| Formula | Case | Method | Remark | Result |
|---|---|---|---|---|
| low-cristobalite SiO₂(101) with 4.9 single silanol groups per square nanometre | reaction O-Mn(C5H5)* + N2H4 → O-Mn(NHNH2)* + CpH (co-reactant's ligand exchange; following O-H* + MnCp2 → O-Mn(C5H5)* + CpH; the grafted Mn is bonded to one O and one OH of the surface), 1.63 nm² cell | ωB97M-V//r²SCAN+rVV10 | r2SCAN+rVV10 missed its lab check on barriers; the reference surface isn't in its lowest form | barrier height referenced to the adsorbed state 1.36 eV; saddle-point energy relative to the separated reactants 0.29 eV |
| 2×1-reconstructed Si(100) with NH₂ and H sharing each dimer and no alternation of the NH₂ side along the row | reaction N-H* + SiH2Cl2 → N-SiH2Cl* + HCl (first ligand exchange), 1.18 nm² cell | RPBE//r²SCAN+rVV10 | r2SCAN+rVV10 missed its lab check on barriers; a barrierless path may exist; a lower path may exist; the saddle covers only part of the step | barrier height referenced to the adsorbed state 0.55 eV |
| otherwise H-saturated Ge(001)(2×1) | reaction GeH3CH3(g) → GeH2CH3* + H* (dissociative adsorption) at the two atoms of one dimer (bare Ge and bare Ge), 2.56 nm² cell | rev-vdW-DF2//r²SCAN+rVV10 | r2SCAN+rVV10 missed its lab check on barriers | barrier height referenced to the adsorbed state 0.68 eV; saddle-point energy relative to the separated reactants 0.21 eV; reverse barrier 1.71 eV; overall reaction barrier, maximum energy rise from any state to a subsequent state 0.68 eV |
| (101̄0) surface of β-Si₃N₄ terminated by NH₂ (4.5 nm⁻²) and NH (4.5 nm⁻²) | etch step (*N)2SiF2 + HF(g) → (*N)SiF3 + *NH (HF breaking the Si-N back bond, with a neighbouring group of the surface as the proton's relay; once the site has reacted with 1 HF), 1.32 nm² cell | HSE06-D3(BJ)//r²SCAN+rVV10 | r2SCAN+rVV10 missed its lab check on barriers | E_act (adsorbed reactants → TS) 1.53 eV; relative TS energy (separated reactants = 0) 0.66 eV; reverse barrier 1.68 eV |